Within HSE06 hybrid DFT, trigonal Lu₂NiGeF₂ in P3m1 is found to have a net spin moment of 0.00 μB per atom.

Within HSE06 hybrid DFT, chalcopyrite lithium indium telluride is found to have a net spin moment of 0.00 μB per atom.

Within r2SCAN meta-GGA, monoclinic MgAl₂SiO₆ in P2₁/c is found to have a net spin moment of 0.00 μB per atom.

monoclinic barium nickel iron nitride (BaNi₂Fe₂N₄) in P2₁/m was studied in r2SCAN meta-GGA, where its net spin moment equals 0.00 μB per atom.

Within r²SCAN+rVV10, monoclinic Nb₂OTe₂ in P2₁/m is found to have a net spin moment of 0.00 μB per atom.

Within r2SCAN meta-GGA, orthorhombic intermetallic Cs₃Ag₃Bi₂ in Cmcm is found to have a net spin moment of 0.00 μB per atom.

cubic intermetallic FeNi₃Al₄ in Im3̄m was studied in r2SCAN meta-GGA, where its net spin moment equals 0.19 μB per atom.

tetragonal AgCu₂AsO₄ in P4̄2c was studied in r²SCAN+rVV10, where its net spin moment equals 0.00 μB per atom.